First-principles data

zinc-blende indium phosphide (space group F-43m, no. 216), Mg_In by DD-RSH-CAM + a hydrogenic model with r²SCAN's band mass (remark: this method missed its lab check) -> (0/-) CTL above the VBM 0.04 eV, (0/-) CTL below the CBM 1.41 eV; vs experimental value: InP (F-43m): defect level above the valence band 0.041 eV (for Mg, shallow acceptor)
zinc-blende GeSi (space group F-43m, no. 216), Ta_Ge by r²SCAN with HSE06 band edges (remark: spin-orbit coupling matters here, and is left out; less sure for a partly filled d or f shell) -> (0/-) CTL above the VBM 0.55 eV, (0/-) CTL below the CBM 0.55 eV
4H-silicon carbide, Se_C, C(h) site, total magnetization 1 μ_B (q = +1) and 0 μ_B (q = 0) by r2SCAN meta-GGA (remark: this method missed its lab check) -> (+/0) CTL above the VBM 2.33 eV, (+/0) CTL below the CBM 0.28 eV
wurtzite GaN (space group P63mc), Ca on Ga's site, in its lowest form at each charge by DD-r²SCAN (remark: not checked against measurements) -> (0/-) CTL above the VBM 0.80 eV, pressure coefficient of the energy separation from the VBM up to the (0/-1) level -1 meV/GPa, linear pressure coefficient of E_CBM − ε(0/-1) 39 meV/GPa; vs experimental value: GaN (P63mc): defect level above the valence band 169 meV (for Ca, acceptor)
ferroelectric LiTaO3 (space group R3c), interstitial Ti by G0W0 from r²SCAN + r²SCAN relaxation energies (remark: a lower state may be missing; the guest may have taken a host atom's site; less sure for a partly filled d or f shell; a charge may not be stable; the host's gap is unsure; not converged with the cell's size; not checked against measurements) -> (3+/2+) CTL above the VBM 4.74 eV, (2+/+) CTL above the VBM 5.05 eV
c-silicon, Nb_Si, total spin moment of 1 μB in the 0 charge state and 2 μB in the -1 charge state by HSE06 hybrid DFT -> (0/-) CTL above the VBM 0.65 eV, (0/-) CTL below the CBM 0.49 eV; vs experimental value: Si (Fd-3m): defect level below the conduction band 0.28 eV (for Nb, acceptor, Nb implanted, junction space-charge techniques)
β-Si3N4 (space group P63/m), interstitial Ag, net spin 0 μB at charge +1 and 1 μB at charge 0 by DD-r²SCAN -> (+/0) CTL above the VBM 5.19 eV, (+/0) CTL below the CBM 1.76 eV
CaF2 (space group Fm-3m), interstitial Mg by HSE06 hybrid DFT (remark: a lower state may be missing; the guest may have taken a host atom's site; the carriers may be the host's own; the host's gap may be too narrow; this method missed its lab check) -> (2+/0) CTL above the VBM 8.12 eV, (2+/0) CTL below the CBM 1.32 eV
interstitial sulfur atom inside an isolated WS2 monolayer (2H polytype) with both in-plane lattice constants expanded by 4% by r²SCAN+rVV10+SOC (remark: the same atoms are lower as another defect; such values missed their lab check) -> (+/0) CTL above the VBM -0.17 eV, (+/0) CTL below the CBM 1.16 eV, vacuum-aligned ε(+1/0) -5.85 eV
diamond (carbon), (C_i + H_i) complex, most stable geometry for each charge state by r2SCAN meta-GGA -> (+/0) CTL above the VBM 0.55 eV, pressure coefficient of the energy separation from the VBM up to the (+1/0) level 1 meV/GPa, linear pressure coefficient of E_CBM − ε(+1/0) 4 meV/GPa
C-type scandium oxide, B_Sc, 24d site, 6-fold O coordination, mean distance 2.12 Å by DD-RSH-CAM (remark: a charge may not be stable; the carriers may be the host's own; the host's gap may be too wide) -> (2+/+) CTL above the VBM 1.99 eV, (2+/+) CTL below the CBM 5.28 eV
in-plane V_Se–V_Se divacancy in free-standing monolayer 1T-HfSe2 by r²SCAN+rVV10+SOC (remark: a shallow level, mostly set by the cell's size; depends on the cell's size; such values missed their lab check) -> (+/0) CTL above the VBM 0.59 eV, (+/0) CTL below the CBM 0.19 eV, vacuum-aligned ε(+1/0) -5.13 eV